Calculated properties

| Formula | Space group | System | Functional | Remark | Result |
|---|---|---|---|---|---|
| Au2Sc | I4/mmm | titanium substituting for scandium (Ti_Sc), 1/9 substitution | PET-OMAD-S (machine-learned potential) | - | substitution energy 1.1 eV |
| GeLi2Zn | F-43m | (110)-oriented surface, film 6.5 angstroms in thickness | PBE+D3(BJ) | - | density of states within about 0.2 eV of the Fermi level 0.347 states/eV per atom |
| Al7As5P2 | R3m | tin substituting for arsenic (Sn_As) (site 4 of 5), 1/15 substitution | GGA-PBEsol | doubtful: it includes the strain energy of another functional's geometry | substitution energy 2.4 eV |
| Si2TiZr | Pmc21 | (010)-oriented surface, film 5.2 angstroms in thickness | GGA-PBE | - | surface energy 2.2 J/m2 |
| Al2CoIr | - | (110) film, ~8 Å thick | PW91 | - | density of states within about 0.2 eV of the Fermi level 0.611 states/eV per atom |
| MoNbW | Fmm2 | (010)-oriented surface, film 6.8 angstroms in thickness | GGA-PBEsol | - | surface energy 3.2 J/m2 |
| HgPt3 | Pm-3m | (111)-oriented surface, film 4.6 angstroms in thickness | r²SCAN+rVV10 | doubtful | density of states within about 0.2 eV of the Fermi level 1.249 states/eV per atom |
| MgZnO2 | - | (001) film, about 11 Å thick, with Cu for the outermost Zn | GGA-PBE | - | work function 4.6 eV |
| germanium monophosphide | C2/m | sheet, number of layers: 1 | PBE+D3(BJ) | doubtful | electron effective mass 0.27 m_e |
| Al6CuRu5 | Cmmm | neutral ruthenium vacancy (V_Ru) (site 2 of 3), 24 atoms per supercell, pure elements as reference | GGA-PBEsol | - | formation energy 1.4 eV |
| MgGeN2 | P3m1 | neutral N vacancy (next to 3 Ge and 1 Mg), 36-atom cell, from the pure elements | MACE-MPA-0 (machine-learned potential) | - | formation energy 1.7 eV |
| MoW | Cmmm | - | GGA-PBEsol | doubtful | density of states within about 0.4 eV of the Fermi level 0.553 states/eV per atom |